scalar-relativistic r2SCAN predicts that a single gas-phase pair of neutral He and Rh atoms (lowest electronic state found) has a HOMO energy at 0.07 Å of -4.61 eV, a HOMO energy at 0.1 Å of -4.65 eV, a HOMO energy at 0.125 Å of -4.71 eV, a HOMO energy at 0.15 Å of -4.76 eV, a HOMO energy at 0.2 Å of -4.81 eV and a HOMO energy at 0.25 Å of -4.85 eV.
ωB97X-D3(BJ) predicts that gaseous BFBr⁻ (singlet, anion of: bromofluoroboron) has a zero-point energy of 0.101 eV.
rev-vdW-DF2//r2SCAN+rVV10 gives SiH3(NMe2) adsorbed on bare β-Si3N4(0001) (coverage 0.67 per nm², reacted: split into SiC2H8N (on N and Si) and H (on Si), 1 Si-H bond opened) (remark: not checked against measurements; the surface is metastable, as it has a lower form; other products may be lower) a reactive adsorption energy from the gas (negative if exothermic) of -5.23 eV.
transition-state theory on HSE06-D3(BJ)//r2SCAN+rVV10 predicts that tetrakis(ethylmethylamido)hafnium adsorbed on a full inhibitor layer of acetylacetone (enol) (bound by Hacac + OH* → C5H7O2* + H2O; 3.3 per nm²) on a-HfO2 with a surface OH coverage of 6.7 per nm² (1.19 nm² cell) (remark: not checked against measurements; crowded by its periodic images; one patch of a glass that a learned potential made; with estimated vibrations) has a log10 of the rate constant for non-dissociative desorption in s⁻¹ at 150 °C of 11.9.
r2SCAN ΔSCF on r2SCAN+rVV10 geometries gives an O atom (in ClMoO2; bonded to Mo; accepting an H bond from O) of the adsorbed product of the step O-H* + MoO2Cl2 → O-MoO2Cl* + HCl on anatase TiO2(001) hydroxylated to 4.7 terminal OH groups/nm² (coverage 0.78 per nm²) (remark: its lab check passed, but had no case like this; the real surface's full reconstruction is left out; the product may have lower forms) an O 1s binding energy (referenced to the vacuum level of the adsorbate-free surface, calibrated to one measured line) of 537.01 eV, an O 1s chemical shift referenced to the substrate's own O 1s line of 1.36 eV, an O 1s core-level shift excluding final-state screening, relative to the same line of the substrate of 1.05 eV and a final-state (screening) contribution to the O 1s binding energy shift from the substrate line of 0.31 eV.
DD-r2SCAN gives the Si_Ga–O_i center in IGZO [#10] (with its cations ordered, in its lowest form at each charge) (remark: not checked against measurements) a relaxation volume ΔV_rel of the -1 charge state, Fermi energy at the valence band edge of 1.9 Å^3, a defect relaxation volume in charge state -1 at EF = E_CBM of -1.8 Å^3, a dE_f/dε_∥ ((001) biaxial strain, tension positive, charge state -1, EF = E_VBM) of -206 meV/% and a strain sensitivity of the charged-state formation energy at the VBM, q = -1, uniaxial tensile stress along [100], signed per unit tensile strain of -32 meV/%.
scalar-relativistic MP2 gives a single gas-phase pair of neutral Si and Pd atoms (lowest electronic state found, relative to the separate atoms) (remark: not checked against measurements) an interatomic potential at 0.5 Å of 1202.7 eV, an interatomic potential at 0.6 Å of 686.2 eV, an interatomic potential at 0.7 Å of 417.3 eV, an interatomic potential at 0.9 Å of 162.2 eV, an interatomic potential at 1 Å of 98.02 eV and an interatomic potential at 1.1 Å of 58.92 eV.
HSE06 on r2SCAN geometries predicts that an O atom (bonded to 1 Ga and 2 Zn; 3.53 Å from the defect) at an O vacancy (charge +2; the missing O was bonded to 1 Ga and 3 Zn; nearest metals Zn at 2.1 Å, Zn at 2.2 Å, Zn at 2.3 Å, Ga at 2.4 Å and Zn at 3.5 Å) in amorphous Ga-Zn oxide (Ga:Zn = 1:5) (remark: such values missed their lab check; a learned potential made the glass; includes a lasting rearrangement of the glass) has a ¹⁷O quadrupole coupling constant (C_Q) of 4.47 MHz.